Simulation summary

With r2SCAN meta-GGA, we obtain for PdPt3Pb4 (space group P21/m) a formation energy of -0.2 eV/atom.
With r2SCAN+rVV10, we obtain for Au₃Sn (space group P6₃/mmc) a formation energy of 0.0 eV/atom.
Calculations on CsZnScTe₃ (space group Cmcm) with r2SCAN meta-GGA yield a formation energy of -1.2 eV/atom.
Calculations on HgZn₃₈PtTe₄₀ (space group Pm) with r2SCAN+rVV10 yield a formation energy of -0.5 eV/atom.